DFT results

- low-density a-InGaZnO4 (ρ = 4.75 g/cm³), O atom (bonded to 1 In, 1 Ga and 1 Zn; to 2 In, 1 Ga and 1 Zn without the defect; 2.98 Å from the defect) at an O vacancy (charge 0; the missing O was bonded to 1 In, 1 Ga and 2 Zn; nearest metals Zn at 2.1 Å, Ga at 2.2 Å, In at 2.3 Å, Zn at 2.4 Å and Zn at 3.0 Å): HSE06 on r²SCAN geometries (remark: such values missed their lab check; a learned potential made the glass; the sign means little, as η is near 1) C_Q (e²qQ/h) of ¹⁷O 3.86 MHz